DFT results

Calculations on a neutral Sn vacancy (next to 6 Mg and 6 Sn) in MgSn2 [R32] (24-atom cell, Sn-rich) with PET-OMat-S (machine-learned potential) yield an energy of formation of 0.68 eV.
Calculations on the V_Cu^× defect (6-fold site) in LaCu7O12 [Im-3] (40-atom cell, from the pure elements) with r²SCAN+D3(BJ) yield an energy of formation of 4.08 eV.